Simulation summary

Within GFN1-xTB (tight binding), GeBi4Te7 (P-3m1) (-2.25% uniaxial strain along [1-100], other dimensions held) is found to have a lowest optical phonon at the zone centre (negative if imaginary) of -146.6 cm⁻¹.
Al₆P₅As (P3m1) was studied in MACE-MPA-0 (machine-learned potential), where its lowest optical phonon at the zone centre (negative if imaginary) equals 57.67 cm⁻¹.
LiPd₂Cd (Fm-3m) was studied in DFT-PBE, where its lowest optical phonon at the zone centre (negative if imaginary) equals 117.6 cm⁻¹.
Within SevenNet-l3i5 (machine-learned potential), MgCdZnS₃ (P3m1) is found to have a lowest optical phonon at the zone centre (negative if imaginary) of 43.93 cm⁻¹.
B2 rubidium bromide (+1.5% uniaxial strain along [110]) was studied in SevenNet-l3i5+D3(BJ) (machine-learned potential), where its lowest optical phonon at the zone centre (negative if imaginary) equals 67.95 cm⁻¹.
hcp Y (P63/mmc) was studied in DFT (LDA), where its lowest optical phonon at the zone centre (negative if imaginary) equals 86.02 cm⁻¹.
Within DFT-PBEsol, rock-salt PbSe (Fm-3m) (+0.8% uniaxial strain along [110]) is found to have a lowest optical phonon at the zone centre (negative if imaginary) of 45.00 cm⁻¹.
KBiZr₂O₆ (Pmm2) was studied in MACE-MPA-0 (machine-learned potential), where its lowest optical phonon at the zone centre (negative if imaginary) equals -45.37 cm⁻¹.
ZnTe (P6422) was studied in DFT-PBE, where its lowest optical phonon at the zone centre (negative if imaginary) equals 49.03 cm⁻¹.
double perovskite Ba2ScNbO6 (Fm-3m) was studied in DFT-PBEsol, where its lowest optical phonon at the zone centre (negative if imaginary) equals 85.44 cm⁻¹, its mean electronic relative permittivity equals 5.252, its long-wavelength refractive index (mean over directions) equals 2.292 and its birefringence (extraordinary less ordinary index) equals 0.000.
Ge3Si (R-3m) (+1% biaxial strain in the (0001) plane) was studied in DFT-PBE, where its lowest optical phonon at the zone centre (negative if imaginary) equals 53.80 cm⁻¹.
Within rev-vdW-DF2, a sheet of WS2 is found to have a lowest optical phonon at the zone centre (negative if imaginary) of 291.3 cm⁻¹.